(11-20) TiCrC2 surface [R-3m], thickness t = 7.3 Å; PBEsol (remark: doubtful); average nearest-neighbour interatomic distance 1.964 Å; extent of the slab's atomic coordinates along the surface normal 6.011 Å; minimum nearest-neighbour distance 1.850 Å
Ta3Ti [Cmmm], (010) surface, 9.3 Å film; PBE; average nearest-neighbour interatomic distance 2.763 Å; extent of the slab's atomic coordinates along the surface normal 6.817 Å; minimum nearest-neighbour distance 2.757 Å
MoSi2-type Zr2Pd [I4/mmm], (100) surface, 5.0 Å film; PBEsol (remark: doubtful: the cell's symmetry or starting geometry may have kept it from a lower structure); average nearest-neighbour interatomic distance 2.809 Å; extent of the slab's atomic coordinates along the surface normal 3.226 Å; minimum nearest-neighbour distance 2.773 Å
(11-20) AgAl surface [R-3m], thickness t = 7.3 Å; PBEsol; average nearest-neighbour interatomic distance 2.716 Å; extent of the slab's atomic coordinates along the surface normal 5.770 Å; minimum nearest-neighbour distance 2.684 Å
CoAg [P-6m2], (11-20) surface, 8.1 Å film; PBE; average nearest-neighbour interatomic distance 2.478 Å; extent of the slab's atomic coordinates along the surface normal 7.259 Å; minimum nearest-neighbour distance 2.236 Å
scheelite SrWO4 [I41/a], (001) surface, 8.9 Å film; PBEsol; average nearest-neighbour interatomic distance 1.907 Å; extent of the slab's atomic coordinates along the surface normal 7.736 Å; minimum nearest-neighbour distance 1.762 Å
(100) TiNbGe2Si2 surface [C2], thickness t = 4.3 Å; PBEsol; average nearest-neighbour interatomic distance 2.539 Å; extent of the slab's atomic coordinates along the surface normal 2.546 Å; minimum nearest-neighbour distance 2.453 Å
rock-salt PbSe [Fm-3m], (001) surface, 9.2 Å film; PBEsol; average nearest-neighbour interatomic distance 2.957 Å; extent of the slab's atomic coordinates along the surface normal 5.976 Å; minimum nearest-neighbour distance 2.925 Å
(001) lacunar spinel GaTa4Se8 surface, thickness t = 15.5 Å; PBEsol; average nearest-neighbour interatomic distance 2.487 Å; extent of the slab's atomic coordinates along the surface normal 13.36 Å; minimum nearest-neighbour distance 2.441 Å
(001) fcc Ir surface, thickness t = 11.6 Å; PBE; average nearest-neighbour interatomic distance 2.691 Å; extent of the slab's atomic coordinates along the surface normal 9.516 Å; minimum nearest-neighbour distance 2.668 Å
NbWS2Se2 [Cm], sheet, 2 layers; PBE+D3(BJ); average nearest-neighbour interatomic distance 2.462 Å; thickness d from the bottommost to the topmost atom 9.383 Å; average spacing between adjacent layers 6.090 Å
(11-20) AuInSn surface [R-3m], thickness t = 9.3 Å; PBEsol; average nearest-neighbour interatomic distance 2.792 Å; extent of the slab's atomic coordinates along the surface normal 7.157 Å; minimum nearest-neighbour distance 2.733 Å
WSeS [C2/m], two-dimensional crystal, number of layers: 3; PBE+D3(BJ); average nearest-neighbour interatomic distance 2.448 Å; thickness d from the bottommost to the topmost atom 16.08 Å; average spacing between adjacent layers 6.308 Å
RuCo2 [C2/m], (100) surface, 9.0 Å film; PBEsol; average nearest-neighbour interatomic distance 2.418 Å; extent of the slab's atomic coordinates along the surface normal 7.604 Å; minimum nearest-neighbour distance 2.370 Å
(110) TiNbGe4 surface [F222], thickness t = 6.5 Å; PBEsol; average nearest-neighbour interatomic distance 2.523 Å; extent of the slab's atomic coordinates along the surface normal 6.135 Å; minimum nearest-neighbour distance 2.471 Å
(11-20) Ti2CN surface [R-3m], thickness t = 7.6 Å; PBE; average nearest-neighbour interatomic distance 2.060 Å; extent of the slab's atomic coordinates along the surface normal 6.118 Å; minimum nearest-neighbour distance 1.998 Å